Calculated properties

| Crystal | Symmetry | Theory | Result |
|---|---|---|---|
| Ni2CuZn | I4/mmm, no. 139 | r2SCAN | average net Bader charge per Ni atom -0.13 e; average net Bader charge per Cu atom -0.02 e; average net Bader charge per Zn atom 0.28 e |
| K2PbSnSb2 | P3m1, no. 156 | HSE06 | calculated electronic band gap 0.14 eV |
| LuCuAs2 | P4/nmm, no. 129 | r2SCAN | average interband ε₂ between 800 and 2500 nm 16 |
| Sc5Ni2Ge | I4/mcm, no. 140 | r2SCAN | number of 3d electrons per scandium atom in filled states 1.9; occupied Sc 3d band centre relative to EF -1.62 eV; number of 3d electrons per nickel atom in filled states 8.9; occupied Ni 3d band centre relative to EF -2.18 eV; number of 4s electrons per germanium atom in filled states 1.5; occupied Ge 4s band centre relative to EF -8.71 eV |
| WPd3 | Pmmn, no. 59 | r2SCAN | bare Drude plasma energy 4.35 eV; smallest eigenvalue of the unscreened plasma frequency tensor 2.72 eV; lowest plasmon excitation energy 9.28 eV; percentage of solar radiation absorbed by an opaque slab 38 %; visible light transmittance of a 10 nm film 12 %; bandwidth of hyperbolic dispersion 0.03 eV |
| C6H6S5 | P21/c, no. 14 | r2SCAN+rVV10 shifted to the HSE06 gap | long-wavelength limit of the optical refractive index n∞ 2.08; high-frequency dielectric constant ε∞ 4.31; real refractive index (589 nm) 2.21; birefringence in the long-wavelength limit 0.454; birefringence value (Δn) at λ = 589 nm 0.589; constringence 8.2 |
| TiCuGaGe | P4/nmm, no. 129 | r2SCAN | reflectance at 450 nm 52 %; reflectance at 550 nm 51 %; reflectance at 633 nm 49 %; reflectance at 650 nm 49 % |
| ZrTi5N4 | C2/m, no. 12 | r2SCAN | number of 4d electrons per zirconium atom in filled states 2.5; occupied Zr 4d band centre relative to EF -4.26 eV; number of 3d electrons per titanium atom in filled states 2.7; occupied Ti 3d band centre relative to EF -2.42 eV; number of 2p electrons per nitrogen atom in filled states 4.1; occupied N 2p band centre relative to EF -5.40 eV |
| P3N3Br3F3 | Cmc21, no. 36 | r2SCAN+rVV10 | nearest-neighbour bond length d(P–F) 1.55 Å; nearest-neighbour bond length d(P–N) 1.58 Å; nearest-neighbour bond length d(P–Br) 2.16 Å |
| RbMnPdCl6 | Cm, no. 8 | r2SCAN+U+rVV10 | nearest-neighbour bond length d(Pd–Cl) 2.30 Å; nearest-neighbour bond length d(Mn–Cl) 2.34 Å; nearest-neighbour bond length d(Rb–Cl) 3.45 Å |
| C12H26N6O8 | P-1, no. 2 | r2SCAN+rVV10 | second-order elastic constant C11 43.8 GPa; second-order elastic constant C12 22.8 GPa; second-order elastic constant C13 32.0 GPa; second-order elastic constant C22 48.4 GPa; second-order elastic constant C23 28.8 GPa; second-order elastic constant C33 44.0 GPa |
| Zr2BiTe | P21/c, no. 14 | r2SCAN+rVV10 | worst-axis ρ0λ 50.1 ×10⁻¹⁶ Ω m² |